Calculated properties

With HSE06, we obtain for substitutional carbon (C_O) with additional fluorine near the a-HfO2/a-In2O3 heterointerface (6.4 Å into the amorphous In2O3 from interface 1) (remark: one site in one model; shallow levels aren't counted; includes a wider rearrangement of the stack) a stable charge state across the a-In2O3 band gap of 3 e.